DFT results

Q: What does rev-vdW-DF2 give for the reaction chd* → cyclo[CH2CHCHCHCHCH]* + H* on Ru(0001) precovered with 1.3 hfac per nm² (1.59 nm² cell, chd: 1,3-cyclohexadiene, hfac: hexafluoroacetylacetonate) (remark: this method missed its lab check on clean surfaces' barriers; any barrier to entering the layer is left out)?
A: The transition-state energy relative to the gas-phase reactant is -2.70 eV.

Q: What does optB88-vdW//rev-vdW-DF2 give for the reaction Mo(PhEt)2* → Mo(PhEt)* + PhEt* on Mo(321) precovered with 5.4 CO per nm² (1.67 nm² cell, PhEt: ethylbenzene) (remark: the same calculation in rev-vdW-DF2 missed its lab check on clean surfaces' barriers)?
A: The transition-state energy relative to the gas-phase reactant is -3.96 eV and the E_TS(covered) − E_TS(clean), both relative to the gas phase is 1.31 eV.

Q: What does optB88-vdW//rev-vdW-DF2 give for the loss of one H atom from adsorbed HCOOH to the Rh(111) surface, leaving HCOO* and H*, at a CH2CHCH2 precoverage of 3.0 per nm² (in-plane cell area 1.01 nm²) (remark: the same calculation in rev-vdW-DF2 missed its lab check on clean surfaces' barriers; any barrier to entering the layer is left out)?
A: The transition-state energy relative to the gas-phase reactant is -0.47 eV.

Q: What does rev-vdW-DF2 give for the reaction Ir(acac)(CO)2* → Ir(acac)(CO)* + CO* on Ir(211) precovered with 7.7 CO per nm² (1.82 nm² cell, acac: acetylacetonate) (remark: this method missed its lab check on clean surfaces' barriers)?
A: The transition-state energy relative to the gas-phase reactant is -1.92 eV and the E_TS(covered) − E_TS(clean), both relative to the gas phase is 2.42 eV.

Task: estimate the optB88-vdW//rev-vdW-DF2 result for Si3H8* → SiH3SiHSiH3* + H* over Si-terminated NiSi2(111) in the presence of 7.8 CO per nm² (in-plane cell area 1.15 nm²) (remark: the same calculation in rev-vdW-DF2 missed its lab check on clean surfaces' barriers; the layer has a lower arrangement that the search missed; counts from the reactant's rearranged layer; the top may be too high, as its layer is in a higher form than the reactant's; the layer is metastable).
Answer: transition-state energy relative to the gas-phase reactant -0.21 eV and E_TS(covered) − E_TS(clean), both relative to the gas phase -0.12 eV

Task: estimate the r²SCAN+rVV10//rev-vdW-DF2 result for the reaction Al(CH3CH(CH2)CH3)3* → Al(CH3CH(CH2)CH3)2* + CH3CH(CH2)CH3* on Al-terminated RuAl(100) precovered with 1.2 dmbd per nm² (1.61 nm² cell, dmbd: 2,3-dimethylbutadiene) (remark: the same calculation in rev-vdW-DF2 missed its lab check on clean surfaces' barriers; any barrier to entering the layer is left out).
Answer: transition-state energy relative to the gas-phase reactant -0.01 eV

Q: What does r²SCAN+rVV10//rev-vdW-DF2 give for the reaction SiH2I2* → SiHI2* + H* on Si-terminated TaSi2(10-12) precovered with 9.2 Cl per nm² (1.53 nm² cell) (remark: the same calculation in rev-vdW-DF2 missed its lab check on clean surfaces' barriers; the layer has a lower arrangement that the search missed; the surface itself rearranges; counts from the reactant's rearranged layer; the top may be too high, as its layer is in a higher form than the reactant's; may include a further rebuilding of the surface; the layer is metastable)?
A: The transition-state energy relative to the gas-phase reactant is 1.95 eV.